1. vacuum-separated Hf₀.₅Zr₀.₅O₂ (110) slab containing 8 cation planes and constructed from the non-centrosymmetric orthorhombic structure (space group Pca2_1), alternating hafnium and zirconium planes, polar along c, 2 by 1 cell, both faces bare: r2SCAN+rVV10 (remark: not checked against measurements) polar displacement in the middle of the film as a fraction of the bulk value, along the bulk displacement direction 97 %, size of the in-plane polar shift between the cation and anion sublattices in the middle of the film 0.281 Å, magnitude of the out-of-plane cation–anion polar displacement at the film center 0.000 Å
2. a free-standing (110) film of 8 cation layers cut from polar orthorhombic (Pca21) HfO2, polar axis c, with 5 H2O taken up on each face per 36 Å² cell: r2SCAN+rVV10 (remark: not checked against measurements) polar displacement in the middle of the film as a fraction of the bulk value, along the bulk displacement direction 96 %, size of the in-plane polar shift between the cation and anion sublattices in the middle of the film 0.275 Å, magnitude of the out-of-plane cation–anion polar displacement at the film center 0.000 Å